{"compound": "In3Ga4P7", "space_group": "R3m, rhombohedral", "system": "neutral gallium-on-phosphorus antisite defect (GaP) (site 7 of 7), 42-atom simulation cell", "method": "GGA-PBEsol", "calculated gap between filled and empty levels [eV]": 0.000}
{"compound": "BaCuP2O7", "space_group": "P-1, triclinic", "system": "strontium substituting for barium (SrBa), 1/4 substitution", "method": "HSE06 hybrid DFT", "calculated gap between filled and empty levels [eV]": 3.977, "net spin moment of the cell [μB]": 4, "largest spin moment on one atom [μB]": 0.800}
{"compound": "In3Ga2P2Sb3", "space_group": "Cm, monoclinic", "system": "neutral antimony-on-indium antisite defect (SbIn) (next to 4 Sb), 30-atom simulation cell", "method": "r2SCAN meta-GGA", "calculated gap between filled and empty levels [eV]": 0.000}
{"compound": "In4Al2N5P", "space_group": "P3m1, trigonal", "system": "oxygen substituting for nitrogen (ON) (site 5 of 5), 1/15 substitution", "method": "GGA-PBEsol", "calculated gap between filled and empty levels [eV]": 0.000}
{"compound": "RbKMgH4", "space_group": "I4mm", "system": "neutral K interstitial, 63-atom cell", "method": "HSE06 hybrid DFT", "calculated gap between filled and empty levels [eV]": 0.000}
{"compound": "Ga2Al6As5Sb3", "space_group": "Cm, monoclinic", "system": "neutral antimony-on-arsenic antisite defect (SbAs) (site 3 of 5), 48-atom simulation cell", "method": "vdW-DF3-opt1", "calculated gap between filled and empty levels [eV]": 0.044}
{"compound": "Sn4Si4CGe7", "space_group": "Cm, monoclinic", "system": "gallium substituting for tin (GaSn) (site 3 of 4), 12.5% Ga-doped", "method": "SG4", "calculated gap between filled and empty levels [eV]": 0.000}
{"compound": "Ge4Si3C3", "space_group": "Cm, monoclinic", "system": "neutral silicon monovacancy (VSi) (next to 4 Ge), 30-atom simulation cell", "method": "HSE06 hybrid DFT", "calculated gap between filled and empty levels [eV]": 0.000}
{"compound": "GaSb", "system": "neutral hydrogen interstitial defect (H_i), 32-atom simulation cell", "method": "GGA-PBEsol", "calculated gap between filled and empty levels [eV]": 0.000}
{"compound": "stannite Cu2HgGeS4", "system": "platinum substituting for mercury (PtHg), 1/4 substitution", "method": "GGA-PBEsol", "calculated gap between filled and empty levels [eV]": 0.000}
{"compound": "SrVZnF6", "space_group": "P312", "system": "neutral Cu interstitial, 27-atom cell", "method": "HSE06 hybrid DFT", "remark": "doubtful: the k-mesh, or the interpolation on it, may be too coarse", "calculated gap between filled and empty levels [eV]": 0.078}
{"compound": "In6GaAs7", "space_group": "I-4m2, tetragonal", "system": "mercury substituting for indium (HgIn) (site 1 of 3), 1/12 substitution", "method": "HSE06 hybrid DFT", "calculated gap between filled and empty levels [eV]": 0.000}
{"compound": "Ba2SrCl6", "space_group": "P-62m, hexagonal", "system": "sulfur substituting for chlorine (SCl) (12-fold site), 1/36 substitution", "method": "DD-RSH-CAM", "calculated gap between filled and empty levels [eV]": 3.876, "net spin moment of the cell [μB]": 1}
{"compound": "MgAl2GeN4", "space_group": "I-42m, tetragonal", "system": "neutral aluminum monovacancy (VAl), 40-atom simulation cell", "method": "DD-RSH-CAM", "calculated gap between filled and empty levels [eV]": 1.840, "net spin moment of the cell [μB]": 3, "largest spin moment on one atom [μB]": 0.572}
{"compound": "Si-III", "system": "germanium at a substitutional site (GeSi), 1/64 substitution", "method": "r²SCAN+SOC", "calculated gap between filled and empty levels [eV]": 0.000}
{"compound": "In2AlPAs2", "space_group": "P3m1", "system": "neutral In-on-As antisite (site 2 of 4), 48-atom cell", "method": "PBE0", "calculated gap between filled and empty levels [eV]": 0.000}
{"compound": "Sr3V2O8", "space_group": "R-3m, rhombohedral", "system": "nickel substituting for vanadium (Ni_V), 1/4 substitution", "method": "HSE06 hybrid DFT", "remark": "doubtful: the cell's symmetry or starting geometry may have kept it from a lower structure", "calculated gap between filled and empty levels [eV]": 0.234}
{"compound": "AgCuIn2Te4", "space_group": "I-42m", "system": "Zn substituting for Ag, 1 in 4", "method": "GGA-PBEsol", "calculated gap between filled and empty levels [eV]": 0.000}
{"compound": "Cd4ZnS4Te", "space_group": "Cm, monoclinic", "system": "neutral sulfur monovacancy (VS) (site 4 of 4), 30-atom simulation cell", "method": "HSE06 hybrid DFT", "calculated gap between filled and empty levels [eV]": 0.503}
{"compound": "Bi5SbSe2Te7", "space_group": "P1, triclinic", "system": "bromine substituting for selenium (BrSe) (next to 6 Bi), 1/4 substitution", "method": "HSE06+D3(BJ)", "calculated gap between filled and empty levels [eV]": 0.000}
{"compound": "Hg10SSeTe8", "space_group": "P1, triclinic", "system": "bismuth substituting for tellurium (BiTe) (site 7 of 8), 1/16 substitution", "method": "HSE06 hybrid DFT", "calculated gap between filled and empty levels [eV]": 0.000}
{"compound": "Pb4Sn3S7", "space_group": "Imm2, orthorhombic", "system": "neutral sulfur-on-lead antisite defect (SPb) (site 3 of 4), 28-atom simulation cell", "method": "GGA-PBEsol", "calculated gap between filled and empty levels [eV]": 0.000}
{"compound": "Ga2Al2AsSb3", "space_group": "Cm, monoclinic", "system": "neutral arsenic-on-antimony antisite defect (AsSb) (site 5 of 6), 48-atom simulation cell", "method": "optPBE-vdW", "calculated gap between filled and empty levels [eV]": 0.000}
{"compound": "Ac2MnO2Se2", "space_group": "P-1", "system": "neutral O vacancy, 28-atom cell", "method": "TASK", "calculated gap between filled and empty levels [eV]": 1.345}